{"formula": "a-HfO2 (F coverage: 6.7 nm⁻²)", "case": "aniline adsorbed, 1.19 nm² supercell", "xc": "optB88-vdW//r²SCAN+rVV10", "remark": "not checked against measurements; includes a rearrangement of the surface; one patch of a glass that a learned potential made; the slab has a lower form", "molecular ΔE_ads (negative for binding) [eV]": -1.51}
{"formula": "random substitutional Au0.5Pd0.5 alloy with the fcc structure", "xc": "r2SCAN meta-GGA", "a [Å]": 4.016, "⟨r_Au-Au⟩, mean bond length [Å]": 2.864, "Au-Pd bond length (average) [Å]": 2.836, "⟨r_Pd-Pd⟩, mean bond length [Å]": 2.824}
{"formula": "gaseous Si(OH)(OMe)2", "case": "name: hydroxodimethoxosilicon", "xc": "CCSD(T)//ωB97X-D3(BJ)", "remark": "not checked against measurements", "first vertical ionization energy [eV]": 7.79, "adiabatic ionisation energy [eV]": 6.23, "vertical EA [eV]": 0.61, "electron affinity (adiabatic) [eV]": 1.43, "vertical detachment energy (VDE) of the anion [eV]": 2.44}
{"formula": "Al2Y", "sg": "Fd-3m, no. 227", "case": "aluminum self-interstitial (Al_i), interstitial void site, not a split interstitial, lowest-energy configuration found", "xc": "r²SCAN + dilute-defect thermodynamics", "remark": "not checked against measurements", "effective defect formation energy E_f,eff from the local Arrhenius slope of concentration at 300 °C, stoichiometric compound [eV]": 3.86, "Arrhenius formation energy at 300 °C in Al-rich material (0.2 at.% excess Al) [eV]": 3.27, "Arrhenius formation energy at 300 °C in Y-rich material (0.2 at.% excess Y) [eV]": 4.57}